Rb3IrO6 (P4/mnc, No. 128)
functional: r2SCAN meta-GGA
theoretical minimum vertical gap between the valence and conduction bands: 0.92 eV
theoretical E_g^SOC: 0.82 eV

LaY2SnC (P4/mmm, No. 123)
functional: r2SCAN meta-GGA
imaginary part of the interband dielectric function at 3 eV: 15
imaginary part of the interband dielectric function at 5 eV: 7.7

Mg3V2Al18 (Fd-3m)
functional: r2SCAN meta-GGA
average volume of magnesium atoms by Bader partitioning: 7.1 Å^3
average volume of vanadium atoms by Bader partitioning: 14.7 Å^3
average volume of aluminum atoms by Bader partitioning: 18.3 Å^3

Ta3Mo3B4 (Amm2, No. 38)
functional: r2SCAN meta-GGA
reflectance (λ = 450 nm): 54 %
reflectance (λ = 550 nm): 51 %
reflectance (λ = 633 nm): 53 %
reflectance (λ = 650 nm): 54 %

C3H6N2O2S (P21/c)
functional: r2SCAN+rVV10
atomic volume: 9.4 Å³ per atom

K4PaU3Se8 (R-3m, No. 166)
functional: r2SCAN+rVV10
μ_0M: 0.27 T
degree of spin polarisation at the Fermi energy: 100 %

Sr3La3YTe8 (R-3m)
functional: r2SCAN+rVV10
CIELAB lightness: 51
colour parameter a*: 1
CIELAB b* (+ yellow, − blue): -16
CIELAB chroma C*: 16

RaSrAl4O8 (Imm2, No. 44)
functional: r2SCAN meta-GGA
c-axis hole effective mass: 2.4 m₀
hole mass along the a-axis: 13 m₀

TaNb4Mo5 (P4/mmm)
functional: r2SCAN meta-GGA
mean atoms-in-molecules (AIM) charge on Ta: 0.55 e
mean atoms-in-molecules (AIM) charge on Nb: 0.57 e
mean atoms-in-molecules (AIM) charge on Mo: -0.57 e

YSc2GaO (P4/mmm, No. 123)
functional: r2SCAN meta-GGA
remark: metallic, and in good metals electrons carry most of the heat
K/G: 1.73
longitudinal speed of sound: 6.09 km s⁻¹
transverse acoustic velocity: 3.48 km s⁻¹
average sound velocity: 3.87 km s⁻¹
Debye temperature θ_D: 441 K
minimal lattice thermal conductivity (k_min): 1.1 W/(m·K)

La2Cu5Ga3 (Ibam, No. 72)
functional: r2SCAN meta-GGA
real part of the relative permittivity at 633 nm: -7.8
ε″(633 nm): 12

Sr2InReN4 (P-1)
functional: r2SCAN meta-GGA
absolute value of the nuclear quadrupole coupling constant of rhenium: 513 MHz
position of the highest-frequency peak in the rhenium NQR spectrum: 145 MHz

TlCoTiS3 (P21/m, No. 11)
functional: r2SCAN meta-GGA
formation energy: -1.00 eV per atom

BeAt2O6 (P21, No. 4)
functional: r2SCAN meta-GGA
atomic volume: 13.7 Å³ per atom

InGeTe3 (P21/m, No. 11)
functional: r2SCAN+rVV10
remark: elastically unstable
single-crystal elastic constant C11: 56.2 GPa
single-crystal elastic constant C12: 25.7 GPa
single-crystal elastic constant C13: 19.9 GPa
single-crystal elastic constant C22: 62.5 GPa
single-crystal elastic constant C23: 21.3 GPa
single-crystal elastic constant C33: 58.5 GPa

Si2Te (Cmcm)
functional: r2SCAN+rVV10
Si 3p orbital occupancy per atom: 2.7
Te 5s orbital occupancy per atom: 1.8
barycentre of the filled part of the Te 5s band referenced to the Fermi energy: -11.71 eV
Te 5p orbital occupancy per atom: 4.2
barycentre of the filled part of the Te 5p band referenced to the Fermi energy: -3.29 eV

Sc3Mg2 (P4/mmm, No. 123)
functional: r2SCAN meta-GGA
wavelength of the dip in R(λ): 700 nm
reflectance at the dip: 51 %

TiNi9In2 (P4/mmm, No. 123)
functional: r2SCAN meta-GGA
shortest Ni–Ni bond length: 2.51 Å
minimum Ti–Ni interatomic distance: 2.51 Å
minimum Ni–In interatomic distance: 2.59 Å

Li2SrSiSe4 (I-42m, No. 121)
functional: r2SCAN shifted to the HSE06 gap
real part of the refractive index at 589 nm with the electric field perpendicular to c: 2.36
RI at 589 nm (along c): 2.33

LiY3Si2O8F2 (C2/c, No. 15)
functional: r2SCAN shifted to the HSE06 gap
n_∞: 1.72
clamped-ion dielectric permittivity ε(∞): 2.96
index of refraction n for 589 nm light: 1.74
long-wavelength birefringence: 0.026
double refraction for 589 nm light: 0.028
V_d: 68

Sr2NiB10 (Pbam, No. 55)
functional: r2SCAN meta-GGA
imaginary part of the interband dielectric function at 0.5 eV: 4.6
imaginary part of the interband dielectric function at 0.75 eV: 2.6
imaginary part of the interband dielectric function at 1 eV: 3.7
imaginary part of the interband dielectric function at 1.25 eV: 7.3
imaginary part of the interband dielectric function at 1.5 eV: 15
imaginary part of the interband dielectric function at 2 eV: 18

K2Re3S6 (C2/c, No. 15)
functional: r2SCAN meta-GGA
formation energy: -0.95 eV per atom

TbAgSe2 (I41md, No. 109)
functional: r2SCAN meta-GGA
average volume of silver atoms by Bader partitioning: 21.4 Å^3
average volume of terbium atoms by Bader partitioning: 16.7 Å^3
average volume of selenium atoms by Bader partitioning: 30.7 Å^3

C20H10ClFN2O (P-1, No. 2)
functional: r2SCAN + SOC
magnitude of the valence-band spin splitting: 0.00 meV
linear spin-splitting coefficient for holes: 0.00 eV Å
CB spin splitting: 0.00 meV
spin-splitting parameter α of the conduction band: 0.00 eV Å